{"formula": "cubic tungstia", "case": "uniaxial [001] strain of -2%", "xc": "DFT-PBEsol", "D_calc [g/cm3]": 7.093, "mean nearest-neighbour (NN) spacing [Å]": 1.886, "shortest bond length from W to its first coordination sphere [Å]": 1.866, "distance from tungsten to the furthest atom in its first coordination sphere [Å]": 1.907, "average strain perpendicular to the loading direction [%]": 0.139, "experiment": "unstrained WO3 (P21/c): density = 7.16 g/cm³ (specific gravity)"}
{"formula": "FeCo4Ni3", "sg": "P-4m2", "xc": "DFT-PBE", "D_calc [g/cm3]": 8.842, "mean nearest-neighbour (NN) spacing [Å]": 2.480, "lattice parameter a [Å]": 3.546, "c-axis lattice parameter [Å]": 6.986, "mean distance d_avg of the 12 nearest atoms from the Fe site [Å]": 2.505}
{"formula": "GaB5N4As2", "sg": "Amm2", "xc": "PBE+D3(BJ)", "D_calc [g/cm3]": 3.645, "mean nearest-neighbour (NN) spacing [Å]": 1.576, "lattice parameter a [Å]": 6.746, "lattice parameter b [Å]": 2.870, "c-axis lattice parameter [Å]": 15.52, "mean distance d_avg of the 3 nearest atoms from the As site [Å]": 1.908}
{"formula": "cuprite red copper oxide", "case": "(001) plane strained biaxially by +1.6%", "xc": "DFT-PBEsol", "D_calc [g/cm3]": 6.180, "mean nearest-neighbour (NN) spacing [Å]": 1.842, "shortest bond length from Cu to its first coordination sphere [Å]": 1.842, "distance from copper to the furthest atom in its first coordination sphere [Å]": 1.842, "lattice strain perpendicular to the (001) planes [%]": -2.872, "experiment": "unstrained Cu2O (cubic, Pn-3m): density = 6 g/cm³"}
{"formula": "hafnium(III) nitride (HfN)", "sg": "P6_3/mmc", "xc": "DFT-r2SCAN", "D_calc [g/cm3]": 13.89, "mean nearest-neighbour (NN) spacing [Å]": 2.259, "lattice parameter a [Å]": 3.134, "c-axis lattice parameter [Å]": 5.412, "mean distance d_avg of the 6 nearest atoms from the Hf site [Å]": 2.259, "experiment": "HfN (Fm-3m): density = 13840 kg/m³"}
{"formula": "MgCaZn2O4", "sg": "P-42m", "xc": "DFT-PBE", "D_calc [g/cm3]": 3.981, "mean nearest-neighbour (NN) spacing [Å]": 2.037, "lattice parameter a [Å]": 4.838, "c-axis lattice parameter [Å]": 4.618, "mean distance d_avg of the 4 nearest atoms from the Ca site [Å]": 2.206}
{"formula": "K3InF6", "sg": "Fm-3m", "xc": "DFT-r2SCAN", "D_calc [g/cm3]": 3.090, "mean nearest-neighbour (NN) spacing [Å]": 2.337, "lattice parameter a [Å]": 9.061, "avg. 1NN shell distance (K site) [Å]": 3.060}
{"formula": "ordered Ta0.25Nb0.75P", "sg": "R-3m", "xc": "DFT-r2SCAN", "D_calc [g/cm3]": 7.472, "mean nearest-neighbour (NN) spacing [Å]": 2.523, "lattice parameter a [Å]": 3.583, "c-axis lattice parameter [Å]": 34.99, "mean distance d_avg of the 6 nearest atoms from the P site [Å]": 2.531}